Computed values

| crystal | space group | system | theory | remark | result | observed |
|---|---|---|---|---|---|---|
| TiNiPd2 | #123 | at a pressure of 6 GPa | HSE06 hybrid DFT | without LO-TO splitting | top zone-centre optical mode 247 cm⁻¹ | - |
| AgCuAl | #107 | - | r2SCAN meta-GGA | doubtful: it relaxed to a cell whose proportions differ from the given one's by over 8% | atomic volume 14.3 Å3/atom | - |
| Ti6SnSb2 | #189 | - | vdW-DF-C09 | doubtful: it includes the strain energy of another functional's geometry | formation energy per atom -0.37 eV per atom | - |
| TiHf2V | F-43m | - | GGA-PBEsol | - | magnetization M 0.31 μ_B/atom | - |
| B4N2PAs | R3m | -1.5% uniaxial strain along [0001] | HSE06 hybrid DFT | - | a 2.961 Å; unit cell dimension c 28.52 Å; crystal density 4.075 g/cm3; average nearest-neighbor distance 1.696 Å; smallest first-neighbour distance of arsenic 1.894 Å; longest center-to-vertex distance in the As coordination polyhedron 2.026 Å | - |
| InB3N4 | #8 | - | HSE06 hybrid DFT | - | calculated energy gap 2.00 eV | - |
| Bi2OSe2 | C2/m | - | rVV10 | - | lowest q = 0 optical phonon frequency ν_opt (minus sign if imaginary) 34.95 cm⁻¹ | - |
| CsNO2 | #5 | - | GGA-PBEsol | - | formation energy per atom -1.03 eV per atom | CsNO2 (Pm-3m): formation enthalpy -85 kcal/mol, or -0.921 eV/atom (298 K) |